DFT results

* Mg4ZnSe5 (R3m): Boltzmann equation in r²SCAN+rVV10 fractional contribution of intermode tunnelling to κph at T = 300 K from the phonon Boltzmann equation in r2SCAN 0.98 %, lattice thermal conductivity anisotropy ratio κ_max/κ_min at 300 K (BTE, r2SCAN) 1.39, lowest principal lattice thermal conductivity at 300 K from the phonon Boltzmann equation with r2SCAN force constants 10.80 W m-1 K-1, average relative linewidth ⟨Γ/ω⟩ at 300 K from the r2SCAN phonon Boltzmann equation 0.75 %, average lattice thermal conductivity at 300 K (r2SCAN+rVV10) 13.6 W m-1 K-1
* ZnSiAs2 (Pna21): HSE06 net spin moment 0.0 μ_B/atom
* cubic AlP: HSE06+D3 theoretical lowest direct bandgap 4.45 eV, D_calc 2.42 g/cm^3, ΔE vs. competing phases -483 meV atom⁻¹; vs experimental value: smallest direct gap = 3.6 eV (cubic, 4.2 K, at Γ point), density = 2.4 g/cm³ (cubic, 300 K)
* SiB2S3 (Im-3): r2SCAN volume per atom 21 Å^3/atom
* Sc3BN (R-3m): PBEsol bulk modulus B 110 GPa
* Sr2Ir (Fm-3m), (110) surface: r2SCAN specific surface energy 0.6 J m-2
* CaPt3Si (P4mm): r2SCAN modulus of rigidity 61 GPa, E-modulus 162 GPa
* MoFeSi (F-43m): r²SCAN+rVV10 E_form -0.2 eV atom⁻¹
* Ca7YPd8 (Pm-3m): PBEsol ρph(300 K) along the most conductive axis 9.20 uOhm cm, electrical resistivity anisotropy ratio (max/min) 1.00, electron-phonon resistivity at 77 K in the Ziman approximation 2.05 uOhm cm, relative temperature coefficient of the electron-phonon resistivity, d(ln ρ)/dT, at 300 K 0.341 % per K, Drude scattering time τ at 300 K 29.4 fs, ħω_p (PBEsol) 4.25 eV
* Co7NiSi16 (Fm-3m): r2SCAN bulk modulus B 196 GPa
* CaV2O5 (Pmmn), temperature: 300: Boltzmann equation in PET-OMat, on a structure that the potential relaxed and DFT didn't mean LTC at 300 K (phonon Boltzmann equation, machine-learned force field) 3.89 W m-1 K-1, maximum directional lattice thermal conductivity κ_lat at T = 300 K (BTE with MLIP force constants) 4.99 W m-1 K-1, lattice thermal conductivity along the least conductive direction at 300 K (BTE, machine-learned potential) 2.64 W m-1 K-1, anisotropy factor κ_lat(max)/κ_lat(min) at T = 300 K from the BTE with MLIP force constants 1.89, mean phonon thermal conductivity κph at 300 K for isotopically pure material (Boltzmann transport, machine-learned force field) 3.91 W m-1 K-1, average phonon linewidth-to-frequency ratio at 300 K from the Boltzmann transport equation with a machine-learned interatomic potential 2.42 %
* Eu2Cu3Ag6In8 (R-3m): r2SCAN E_form -0.2 eV atom⁻¹
* Zr4Al2C5 (P-3m1), spin-orbit: if heavy: phonons alone in r²SCAN, at 300 K electron-phonon resistivity ρe-ph at T = 300 K 75.38 uOhm cm, electron mean free path λ at 300 K (r2SCAN, with any SOC correction) 3.5 nm
* KBa6Ag3Te14 (P63/mcm), (10-12)-oriented surface: r²SCAN+rVV10 specific surface energy 0.5 J m-2
* Co6Ni9Ga (R-3m), (11-20) surface: r2SCAN specific surface energy 2.3 J m-2
* AgMoOF5 (P-1): rev-vdW-DF2 theoretical bandgap 1.3 eV
* Cu2ZnO2 (P41212): HSEsol volume per atom 12 Å^3/atom
* SrGe(BO3)2 (R-3), (10-14) surface: r2SCAN specific surface energy 0.7 J m-2
* NaAlO2 (R-3m), temperature: 300: Boltzmann equation in PET-MAD, on a structure that the potential relaxed and DFT didn't relative weight of the Wigner coherence term in κ_lat at 300 K (BTE with an ML interatomic potential) 1.14 %, τ_4ph⁻¹/τ_tot⁻¹ for heat-carrying phonons at T = 300 K (machine-learned potential, Boltzmann equation) 6.9 %, cutoff MFP giving half of the total lattice thermal conductivity at 300 K by the BTE with a machine-learned force field 13.2 nm, a-axis lattice thermal conductivity at 300 K (BTE, machine-learned potential) 25.89 W m-1 K-1, lattice contribution to the thermal conductivity along b at 300 K (Boltzmann transport, ML interatomic potential) 25.89 W m-1 K-1, lattice contribution to the c-axis thermal conductivity at 300 K from Boltzmann transport theory with a machine learning potential (MLP) 12.99 W m-1 K-1
* Li2CrVO4 (P2/m): r²SCAN+U bulk modulus B 134 GPa
* PbAuF5 (C2/c): HSE06 density of states effective mass of holes calculated with the HSE06 hybrid functional 3.38 m₀, m*_DOS,e (HSE06) 1.89 m₀, valence band complexity factor Nv*K* from HSE06 2.1, smallest eigenvalue of the HSE06 hole effective mass tensor 0.88 m₀, largest principal hole effective mass (HSE06) 7.11 m₀, smallest HSE06-calculated vertical energy distance from the hole band to the next band near the VB edge 1.24 eV
* Lu3Se4 (I4/mmm): r²SCAN+rVV10 Drude plasma frequency for E ∥ a 4.10 eV, Drude plasma frequency for E ∥ b 4.10 eV, c-axis plasma energy ħω_p 3.29 eV, plasma frequency maximized over polarization directions 4.10 eV
* C15 ZrCr2, (311)-oriented surface, non-spin-polarized: PBEsol vacuum work function 3.8 eV
* Mg5SeS4 (I4/mmm): r2SCAN bulk modulus B 76 GPa